Simulation summary

Within SevenNet-l3i5 (machine-learned potential), monoclinic ordered LaMo0.5W0.5N3 (Pm, No. 6) (remark: doubtful: the cell and its end members may not have kept one structure) is found to have an energy of mixing ΔE_mix (reference states: LaWN3 and LaMoN3, both in space group Pmc21) of -17.93 meV atom⁻¹.